DFT results

Calculations on Hg2IrF8 in C2/m, No. 12 with r2SCAN meta-GGA yield an E_hull of 2 meV per atom, a cohesive energy Ec of 3.01 eV per atom, a mass density of 7.96 g/cm³ and an energy of formation including the spin-orbit interaction of -1.646 eV per atom.